DFT results

We ran HSE on Ir<sub>2</sub>PdLi<sub>3</sub> (space group Cmmm, #65) (same cell size and shape as Ir<sub>2</sub>PdZn<sub>3</sub>) (remark: without LO-TO splitting) and found that its highest phonon wavenumber at q = 0 (without LO–TO splitting) is 483 1/cm. When Ag<sub>5</sub>Al (space group P4/mmm, #123) is calculated with EAM (force field) (remark: without LO-TO splitting), the highest phonon wavenumber at q = 0 (without LO–TO splitting) is 243 1/cm. When Al2PbBr6 (space group R3) (on the lattice of Ga2PbBr6) is calculated with LDA (remark: without LO-TO splitting), the highest phonon wavenumber at q = 0 (without LO–TO splitting) is 480 1/cm. When MoRh<sub>6</sub>Si (space group P4/mmm, #123) is calculated with GGA-PBEsol (remark: without LO-TO splitting), the highest phonon wavenumber at q = 0 (without LO–TO splitting) is 269 1/cm. When tetragonal molybdenum digermanide (+1.6% axial strain in the [001] direction) is calculated with GGA-PBEsol (remark: without LO-TO splitting), the highest phonon wavenumber at q = 0 (without LO–TO splitting) is 257 1/cm. We ran HSE on Ni5Au (space group P4/mmm) (remark: doubtful; without LO-TO splitting) and found that its highest phonon wavenumber at q = 0 (without LO–TO splitting) is 463 1/cm. We ran r²SCAN on ordered In<sub>2</sub>S<sub>0.5</sub>Se<sub>0.5</sub> (space group C2/m, #12) (+2% biaxial (001) strain at constant perpendicular cell length) (remark: without LO-TO splitting) and found that its highest phonon wavenumber at q = 0 (without LO–TO splitting) is 160 1/cm. When CaAg<sub>4</sub>P<sub>2</sub> (space group Cmmm, #65) (at a pressure of 10 GPa) is calculated with MACE-MPA-0 (machine-learned potential) (remark: without LO-TO splitting), the highest phonon wavenumber at q = 0 (without LO–TO splitting) is 464 1/cm.